Formula  Space group  Case  Functional  Remark  Result
clean Si(100) surface with the p(2×2) buckled-dimer reconstruction  -  one impact of a neutral 50 eV Ar atom, at normal incidence, aiming point 0.1 Å from the highest Si atom, line of incidence 0.10 Å from surface Si and 1.82 Å from Si at a depth of 1.4 Å, substrate at 0 K, when the force on the projectile peaks  RPBE on r2SCAN geometries  not checked against measurements; one trajectory, not a mean  potential energy (relative to the slab at rest and the projectile far away) 20.61 eV
NiSi  Pnma, No. 62  V_Ni^{0}, reference state for the removed atom: pure Ni  DFT-r2SCAN  not checked against measurements  formation energy 2.09 eV
Y3Ni7B2  P63/mmc, No. 194  r2SCAN-relaxed structure  DFT-HSE06  -  product ρλ of resistivity and mean free path (constant mean free path, along a) 23.5 ×10⁻¹⁶ Ω m²; product ρλ of resistivity and mean free path (constant mean free path, along c) 16.3 ×10⁻¹⁶ Ω m²; product ρλ of resistivity and mean free path (constant mean free path, from the conductivity's mean over directions) 20.5 ×10⁻¹⁶ Ω m²
reaction VO2(g) + e⁻ → VO⁺(g) + O⁻(g) + e⁻  -  -  ωB97M-V//ωB97X-D3(BJ)  not checked against measurements; unsure, as CCSD(T) disagrees  thermochemical threshold energy at 0 K 11.09 eV
unsupported 6-cation-layer HfO2 (100) slab cleaved from the monoclinic P21/c phase  -  surface loading of 2 NH3 for every 27 Å² of each face  r2SCAN on r2SCAN+rVV10 geometries  not checked against measurements  surface energy (mean of both faces, relative to the crystal and free NH3 at 0 K) 0.52 J/m2; energy relative to the bulk monoclinic (P21/c) phase and free NH3 at 0 K 147.1 meV per cation; energy change from the bare film (per NH3 taken up, negative if favorable) -1.227 eV
the gas-phase reaction Al(Me-amd)(CH3)2 → AlH(CH3)2 + CH3NC(CH3)NCH2  -  Me-amd: N,N'-dimethylacetamidinate  r2SCAN-D4//ωB97M-V  the same calculation in ωB97M-V missed its lab check on main-group barriers; the saddle lies below the separated products; a bond opens before this saddle, over an unknown barrier  activation enthalpy at 298 K (one step) 188.6 kJ/mol
a-Al2O3 (7.2 OH/nm²)  -  reaction [C4H12NSi]* + Mo(MeCp)(CO)2(NO) → [C4H12NSi]Mo(MeCp)(CO)(NO)* + CO (Mo(MeCp)(CO)2(NO) = dicarbonyl(methylcyclopentadienyl)(nitrosyl)molybdenum) at a full inhibitor layer of bis(dimethylamino)dimethylsilane (bound by SiMe2(NMe2)2 + H* → SiC4H12N* + C2H7N; 1.8 per nm²), A = 1.11 nm² per cell  optB88-vdW//r2SCAN+rVV10  not checked against measurements; one patch of a glass that a learned potential made; the slab has a lower form  reaction energy (from the separated reactants to the adsorbed products) 0.63 eV; reaction energy (from the separated reactants to the separated products) 0.87 eV
platinum cluster (n = 4) on a bare AlN(10-10) substrate  -  most stable of the structures adsorbed flat  r2SCAN+rVV10  -  shortest Pt-Pt distance within the cluster 2.52 Å; shortest distance to a surface N atom 2.01 Å; net Bader charge on the cluster -1.28 e; net Hirshfeld spin moment on the cluster 0.0 μB; adhesion energy against the free cluster frozen in this shape (positive if bound) 9.61 eV
elementary step cyclo[C(CHCH)CHCHCHCH]* → cyclo[C(CCH)CHCHCHCH]* + H* on the Al/Co-terminated CoAl(110) surface  -  -  harmonic transition-state theory on RPBE//rev-vdW-DF2  -  log10 of the forward rate constant in s⁻¹ (200 °C) 5.8; log10 of the forward rate constant in s⁻¹ (300 °C) 7.1; log10 of the forward rate constant in s⁻¹ (400 °C) 8.0; log10 of the backward rate constant in s⁻¹ (300 °C, per site at unit coverages) 3.4
elementary step CH3CHCH* + * → CH3CHC* + H* on θ-CuAl2(001) with Al termination  -  -  rev-vdW-DF2  -  C-H distance in the transition state (breaking bond) 1.67 Å; magnitude of the transition state's imaginary frequency (rigid slab) 904 cm-1; net Bader charge on the adsorbate in the transition state -2.22 e; zero-point correction to the forward barrier -0.17 eV
6-atom Au cluster on α-SiO2(101) (cristobalite) with a surface F density of 4.9 nm⁻²  -  most stable structure that is 3D or stands on the surface  r2SCAN+rVV10  -  shortest Au-Au distance within the cluster 2.59 Å; shortest distance to a surface F atom 2.86 Å; net Bader charge on the cluster 0.08 e; net Hirshfeld spin moment on the cluster 0.0 μB; adhesion energy against the free cluster frozen in this shape (positive if bound) 0.84 eV
the reaction RuOF4(g) + 3 H2(g) → Ru(s) + H2O(g) + 4 HF(g)  -  -  CCSD(T) with measured sublimation enthalpies  -  reaction enthalpy at 298 K -6.49 eV
uncovered (110) face of tungsten  -  Mo atom (bonded to 6 F) of intact adsorbed MoF6, 0.88 nm⁻² coverage  PBEsol ΔSCF on r2SCAN+rVV10 geometries  not checked against measurements; partly dissociated, with a bond stretched by over 18%; at best metastable, as a reacted form is lower; about the mean of a spin-split line; less sure for a transition metal in a compound  core-level Mo 3d5/2 binding-energy shift (relative to Mo bonded to 6 F in gaseous MoF6, after adding the adsorbate-free surface's work function) -8.28 eV
gas-phase dissociative electron attachment e⁻ + Mo(SiMe3)F5 → Mo(SiMe3)F4 + F⁻  -  -  ωB97M-V//ωB97X-D3(BJ)  not checked against measurements; the neutral has a lower form  thermochemical threshold energy at 0 K 0.29 eV
Al7BN8  Cm, No. 8  Y_B, ordered alloy  DFT-r2SCAN  -  unpaired electrons (charge +1) 1; unpaired electrons (charge 0) 0.0
a-Si3N4 with 4.3 NH2/nm² and 4.3 NH/nm²  -  reaction N-H* + MoO2Cl2 → N-MoO2Cl* + HCl at a full inhibitor layer of butanoic acid (bound by nPrCOOH + NH2* → C4H7O2* + NH3; 4.3 per nm²), 1.16 nm² surface unit cell, gas-phase pressure of 10 Pa  transition-state theory on HSE06-D3(BJ)//r2SCAN+rVV10  not checked against measurements; its edge-sharing tetrahedra may be unusually reactive; one patch of a glass that a learned potential made; the slab has a lower form; with estimated vibrations  Arrhenius activation energy of the reaction from the adsorbed state (400 °C) 1.56 eV; log10 of the rate constant of the reaction from the adsorbed state in s⁻¹ (400 °C) 1.5; log10 of the reverse rate constant in s⁻¹ (400 °C) 7.3; Arrhenius activation energy of desorption of the gaseous product (400 °C) 0.43 eV; log10 of the rate constant of desorption of the gaseous product in s⁻¹ (400 °C) 12.0; log10 of the reaction probability per collision (400 °C) -7.5